DFT results

Q: What does r²SCAN give for Cs2LiYH6 (Fm-3m)?
A: The formation energy from the elements is -0.4 eV/atom.